{"formula": "perovskite cell of 4 SrTiO3 units with 3 of its strontium atoms replaced by barium", "case": "lowest arrangement found, stress-free, space group Pm, pseudocubic axes a ≤ b ≤ c, single domain at 0 K and fixed strain", "xc": "r²SCAN+rVV10 with PBEsol's Born charges and ε∞", "remark": "this method missed its lab check; a lower form of the perovskite cell exists; functionals disagree over twofold along one direction; the cell is polar, so this may be a frozen ferroelectric's response; omits the quantum motion that keeps real SrTiO3 non-polar", "static relative permittivity εr (lowest principal value)": 39.5, "intermediate principal static relative permittivity": 79.4, "static dielectric constant εs (largest principal component)": 89.8}
{"formula": "a-GaZnO (Ga:Zn = 5:1)", "case": "O atom (bonded to 3 Ga; 2.94 Å from the defect) at interstitial H (charge +1; as a hydroxyl; nearest metals Ga at 2.4 Å, Zn at 2.4 Å, Ga at 2.6 Å, Ga at 3.1 Å and Ga at 3.2 Å)", "xc": "HSE06 on r²SCAN geometries", "remark": "such values missed their lab check; a learned potential made the glass", "NQCC C_Q for ¹⁷O [MHz]": 5.77}